DFT results

r2SCAN predicts that Cs2TaSbO6 in C2/m has a net moment of 0.00 μB/atom.

r2SCAN+rVV10 predicts that TiCCl$_{6}$F$_{2}$ in P-1, No. 2 has a net moment of 0.00 μB/atom.

r2SCAN+U gives CsWCl$_{4}$ in Cmcm, No. 63 a net moment of 0.00 μB/atom.

r2SCAN+U+rVV10 gives K$_{2}$MnI$_{4}$ in P2$_{1}$/m, No. 11 a net moment of 0.00 μB/atom.

r2SCAN+rVV10 predicts that MgBeI$_{4}$ in I4$_{1}$/a, No. 88 has a net moment of 0.00 μB/atom.

PBE+U predicts that FeF$_{3}$ in Fd-3m, No. 227 has a net moment of 0.00 μB/atom.

PBE gives SrIr2P2 in P3121 a net moment of 0.00 μB/atom.

r2SCAN+U gives Fe$_{5}$O$_{4}$F$_{4}$ in R3m, No. 160 a net moment of 0.92 μB/atom.